Computed values

Q: What does r2SCAN on HSE06 geometries give for the N_O-Cu_i associate in α-Al2O3 (R-3c) (charge +3, spin 3/2, about C1 symmetry, nucleus: O with 4 Al at 1.89 to 2.17 Å and 1 Cu at 1.93 Å, 2.75 Å from the atom with the most spin) (remark: the sign means little, as η is near 1)?
A: The oxygen-17 quadrupole coupling constant (QCC) is -3.15 MHz.

Q: What does ωB97X-D3(BJ) give for the gas-phase protolysis Ti(NH2)Br3 + NH3 → Ti(NH2)2Br2 + HBr?
A: The length of the new titanium–nitrogen bond in the first reaction product is 1.85 angstrom, the Mayer bond order of the first product's new titanium–nitrogen bond is 1.28, the q_Hirshfeld(Ti) in product 1 is 0.46 e, the H–Br internuclear separation for the new bond in the second-listed product is 1.42 angstrom and the Mayer bond order of the new H-Br bond in the second product is 0.99.